Relaxed structures from a DFT study of the aqueous cleavage of the Si-O bond of Si(OH)2-O in the ring Si(OH)2O(SiH2O)4 (a cluster model of SiO2) by HO2⁻ (keeping its O-O bond); 3 further explicit waters

They can include metastable forms and fragments. Learned potentials proposed many of the starting structures.

The reactants' complex (17 H, 12 O and 5 Si atoms, charge -1, singlet), relaxed in B3LYP-D4 in a continuum of water:
34
pbc="F F F"
O -2.094 1.621 -1.198
Si -1.164 0.476 -0.469
O 0.039 1.074 0.377
O -2.219 -0.398 0.453
Si -2.708 -1.934 0.703
O -1.414 -2.937 0.847
Si -0.086 -3.378 1.69
O 1.133 -2.317 1.397
Si 2.332 -1.902 0.349
O 1.736 -1.721 -1.159
Si 0.474 -1.596 -2.2
O -0.657 -0.572 -1.639
O 2.097 1.914 -0.967
O 1.493 2.1 -2.267
O -0.16 3.63 1.1
O 0.423 0.212 2.873
O -0.485 3.861 -1.573
H 1.331 1.527 -0.422
H -0.345 3.993 -0.599
H -3.496 -2.421 -0.447
H -3.49 -1.962 1.956
H -0.369 -3.33 3.138
H 0.311 -4.724 1.233
H 2.909 -0.632 0.82
H 3.336 -2.986 0.315
H 1.009 -1.096 -3.482
H -0.14 -2.931 -2.361
H 0.707 3.894 1.443
H -0.077 2.65 0.905
H 0.266 0.539 1.944
H -1.63 2.456 -1.434
H 0.793 -0.674 2.733
H -0.698 4.729 -1.947
H 0.844 2.833 -2.111

The products' complex (17 H, 12 O and 5 Si atoms, charge -1, singlet), relaxed in B3LYP-D4 in a continuum of water:
34
pbc="F F F"
O 1.231 -0.67 0.824
Si 0.776 0.821 1.12
O 1.229 1.924 0.003
O -0.838 0.946 1.392
Si -2.16 1.882 1.175
O -2.407 2.173 -0.419
Si -1.943 1.999 -1.974
O -1.244 0.523 -2.198
Si -1.621 -1.081 -2.138
O -2.229 -1.453 -0.671
Si -2.023 -2.279 0.743
O -0.451 -2.599 1.024
O 1.355 1.381 2.613
O 2.81 1.38 2.634
O 2.558 -1.373 -1.348
O 1.661 0.944 -2.482
O 3.06 -1.315 2.656
H 0.218 -1.83 0.975
H 1.435 1.606 -0.916
H -1.974 3.184 1.849
H -3.329 1.159 1.706
H -0.93 3.01 -2.325
H -3.151 2.102 -2.817
H -0.372 -1.82 -2.395
H -2.657 -1.357 -3.154
H -2.715 -3.583 0.634
H -2.644 -1.455 1.802
H 3.015 0.419 2.807
H 2.089 -1.125 -0.497
H 3.503 -1.349 -1.134
H 2.042 0.077 -2.194
H 0.721 0.752 -2.648
H 2.354 -1.228 1.955
H 2.632 -1.767 3.399

An intermediate (17 H, 12 O and 5 Si atoms, charge -1, singlet), relaxed in B3LYP-D4 in a continuum of water:
34
pbc="F F F"
O -0.623 -0.155 -1.031
Si -1.423 1.074 -0.229
O -3.011 1.453 -0.627
O -0.831 2.249 -1.376
Si -0.23 2.115 -2.865
O 1.273 1.428 -2.912
Si 2.066 0.013 -2.714
O 2.634 -0.154 -1.19
Si 2.497 0.091 0.419
O 1.998 1.616 0.731
Si 0.773 2.592 1.235
O -0.662 1.852 1.057
O -2.944 -1.073 0.681
O -2.004 -0.056 1.121
O -0.541 -0.88 3.184
O 0.361 -3.269 2.282
O -0.925 -2.751 -0.041
H -0.663 -1.058 -0.661
H -3.655 0.912 -0.149
H -1.112 1.315 -3.753
H -0.054 3.475 -3.423
H 3.252 0.057 -3.597
H 1.207 -1.136 -3.063
H 3.85 -0.065 0.991
H 1.558 -0.885 1.001
H 0.954 2.86 2.679
H 0.873 3.851 0.468
H -1.099 -0.562 2.418
H 0.075 -2.407 2.685
H -1.148 -0.936 3.936
H -0.412 -3.035 0.76
H 1.322 -3.19 2.18
H -2.341 -1.811 0.414
H -1.013 -3.53 -0.61

A reactant or product on its own (12 H, 9 O and 5 Si atoms, singlet), relaxed in B3LYP-D4 in a continuum of water:
26
pbc="F F F"
O 2.372 0.71 1.071
O 1.912 -0.665 0.964
Si 1.845 -1.128 -0.646
O 1.35 -2.666 -0.588
O 3.291 -0.995 -1.375
O 0.812 -0.176 -1.436
Si 0.27 1.119 -2.273
O -0.451 2.168 -1.243
Si -0.49 2.865 0.233
O -0.23 1.701 1.385
Si -1.158 0.583 2.182
O -1.883 -0.381 1.091
Si -2.28 -1.547 0.026
O -1.249 -2.842 0.148
H 1.534 1.167 1.315
H 0.41 -2.83 -0.324
H 4.059 -1.46 -1.01
H 1.412 1.787 -2.929
H -0.744 0.662 -3.239
H -1.825 3.457 0.431
H 0.605 3.843 0.361
H -2.205 1.297 2.938
H -0.254 -0.19 3.048
H -3.659 -1.986 0.316
H -2.105 -1.045 -1.345
H -1.339 -3.449 0.902
